formula  symmetry  case  functional  remark  result
Zn2SnGeN4  Pmn21, no. 31  biaxially strained by +0.75% in the (010) plane  HSE06  -  volume 12.5 Å³ per atom
Cu3AsS3Se  Ama2  -  WC  doubtful: it includes the strain energy of another functional's geometry  energy relative to the ordered Cm structure 2.837 meV per atom
Zr2N2O  I4/mmm, no. 139  -  PBEsol+U  doubtful  effective mass of electrons 0.31 m₀
CuIn4MnSe8  R3m, no. 160  -  PET-OMat-S (machine-learned potential)  without LO-TO splitting  highest optical phonon frequency at Γ 204 cm⁻¹
Sr2PdLiAs2  P-6m2  -1% uniaxial strain along [010]  PBEsol  -  DOS within ~0.2 eV of EF 0.538 states/eV per atom; total energy per atom referenced to zero strain 0.707 meV per atom; applied uniaxial stress (σ > 0 for tension) -0.989 GPa
Al3S4  Cmmm  -  SCAN  doubtful: it includes the strain energy of another functional's geometry  heat of formation -1.08 eV/atom
Cs4Li3AgTi2Te8  C2  -2% biaxial strain in the (001) plane  PBEsol  -  hole effective mass (harmonic mean over directions) 0.750 m₀; total energy per atom referenced to zero strain 2.708 meV per atom; mean biaxial stress (tension positive) -0.602 GPa
Pd2PtCd2O8  C2/m, no. 12  -  r2SCAN  -  heat of formation -0.83 eV/atom
MgZrPdIn  F-43m, no. 216  -  PBEsol  -  elastic constant C44 55.01 GPa; ν_VRH 0.379
BaScCuSe3  Cmcm, no. 63  +3% uniaxial strain parallel to [100]  mTASK  -  calculated bandgap 1.72 eV
La4Ag2CdGa  R-3m, no. 166  using the La4Ag2InGa cell parameters  r2SCAN  -  DOS within ~0.2 eV of EF 1.118 states/eV per atom
CaS2C2O6Br6  R-3, no. 148  -  HSE06+D3(BJ)  -  calculated lowest direct bandgap 4.542 eV
MnNi3Co3Pt  P4mm, no. 99  -  HSE06  doubtful: the cell isn't fully relaxed  total magnetic moment per atom 1.64 Bohr magnetons per atom
TiRhCoCu  Pmmm  -  PBEsol  -  volume 12.4 Å³ per atom
Hf2VIn  P4/mmm, no. 123  biaxially strained by +1% in the (001) plane  HSE06  -  calculated bandgap 0.00 eV
LiAg2TlSe2  P-3m1, no. 164  -  PBEsol  -  density ρ 7.412 g/cm^3; average nearest-neighbor distance 2.773 Å; cell parameter a 4.462 Å; cell parameter along the c axis 7.602 Å; mean bond length between the Li site and its 12 nearest neighbours 2.978 Å
CuInSb  I4mm  -  r2SCAN+SOC  -  volume 21.7 Å³ per atom
In6BSb7  R3, no. 146  -  r2SCAN  -  volume 32.0 Å³ per atom
Sc5Cu4Al  P4/mmm, no. 123  +4.5% uniaxial strain parallel to [100]  LDA  -  DOS within ~0.2 eV of EF 0.745 states/eV per atom
Be3N2  P63/mmc  +3% biaxial strain in the (0001) plane  rMS-RPBEl  -  effective mass of electrons 0.34 m₀
Hf2MnRu3  R-3m, no. 166  -  PET-OMat-S (machine-learned potential)  -  elastic constant C44 50.13 GPa; ν_VRH 0.364; longitudinal wave speed cL in a polycrystal 4.668 km/s; transverse sound velocity vt of the polycrystalline aggregate 2.161 km/s; Debye temperature (elastic) 287.6 K
Ti2Co3Al  P4/mmm, no. 123  -  TM  doubtful: it includes the strain energy of another functional's geometry  heat of formation -0.50 eV/atom
Pt2Fe5Pd  Imm2, no. 44  -  optPBE-vdW  -  DOS within ~0.2 eV of EF 1.033 states/eV per atom; spin polarisation in the vicinity of the Fermi level -66.21 %; largest on-site spin moment 2.721 Bohr magnetons
W2MoCo3  Pmm2, no. 25  at 6 GPa  LDA  -  calculated bandgap 0.00 eV
Hf3Sn2O10  R-3m, no. 166  -  PBEsol  -  heat of formation -2.72 eV/atom
InGa3N4  R3m  +1.5% shear strain between [0001] and [1-100]  PBEsol  -  hole effective mass (harmonic mean over directions) 0.309 m₀; total energy per atom referenced to zero strain 0.623 meV per atom; shear component of the stress tensor 1.080 GPa
SrMnNiAs2  I-4m2, no. 119  -  LDA  -  DOS within ~0.2 eV of EF 0.568 states/eV per atom; largest on-site spin moment 0.000 Bohr magnetons
LuBiO3  R3c, no. 161  -  PBEsol  -  heat of formation -2.40 eV/atom
HgZn4As3  R-3m, no. 166  -  PET-OMAD-S (machine-learned potential)  -  bulk modulus B 55 GPa
RbMgBiCl6  P312, no. 149  -  AK13  -  calculated lowest direct bandgap 5.018 eV
Al2B2N3As  Imm2, no. 44  -  r2SCAN+rVV10  -  volume 12.5 Å³ per atom
Ge3Si4C3  Cm, no. 8  biaxially strained by +1.5% in the (100) plane  HSE06  -  volume 14.5 Å³ per atom